[r2SCAN+U] Ac2MgFeO6 (C2/m): average spin moment per Fe atom including induced moments = 4 μ_B
[r²SCAN] Zn4MnTe5 (Cm): average spin moment per Mn atom including induced moments = 4.93 μ_B
[r²SCAN] TaMnFe2C (P4/mmm): average spin moment per Mn atom including induced moments = 0.75 μ_B, average spin moment per Fe atom including induced moments = 1.39 μ_B
[r²SCAN] AgNiNpO6 (P-31c): average spin moment per Ag atom including induced moments = 0.97 μ_B, average spin moment per Ni atom including induced moments = 1.19 μ_B
[r²SCAN] K3Cu2Br2Cl5 (I4/mmm): average spin moment per Cu atom including induced moments = 0.55 μ_B
[r2SCAN+U] MnNbVO6 (Cm): average spin moment per Mn atom including induced moments = 5 μ_B
[r2SCAN+U] dittmarite-type KMnPO4·H2O: average spin moment per Mn atom including induced moments = 5 μ_B
[r²SCAN] PbRhTeO6 (P-31c): average spin moment per Rh atom including induced moments = 1 μ_B
[r²SCAN] MgPdF4 (Cmmm): average spin moment per Pd atom including induced moments = 2 μ_B
[r²SCAN] GdCu3Fe4O12 (Im-3): average spin moment per Gd atom including induced moments = 6.98 μ_B, average spin moment per Fe atom including induced moments = 4.65 μ_B
[r²SCAN] TiRh (P4/mmm): average spin moment per Ti atom including induced moments = 0.33 μ_B
[r2SCAN+rVV10] GdYBr3 (C2/m): average spin moment per Gd atom including induced moments = 7 μ_B
[r2SCAN+U] Ni2Si(P2O7)2 (C2/c): average spin moment per Ni atom including induced moments = 2 μ_B